{"formula": "fluorinated α-Al₂O₃(0001) with 10.2 F/nm²", "case": "reaction AlH* + F* + H2(g) → AlH2* + HF(g) at a top Al atom (originally bonded to 3 F and 3 O), rebuilt surface, 1.37 nm² simulation cell", "xc": "HSE06-D3(BJ)//r2SCAN+rVV10", "remark": "not checked against measurements; a state may be metastable; the starting site has a lower form; the surface has many rebuilt forms, and lower ones may exist", "ΔE_uptake of the ligand [eV]": 2.54}